Simulation summary

crystal, space group, method, real part of the dielectric function at 633 nm, imaginary dielectric function ε_2(633 nm)
CoSrSi2, Cmcm, DFT (r2SCAN), -0.41, 9.6
Ga3AuMg2, Pmm2, DFT (r2SCAN), -4.6, 29
Ag2IrBa4, C2/m, DFT (r2SCAN), 0.14, 13
CdZr, P4/nmm, DFT (r2SCAN), 2.8, 24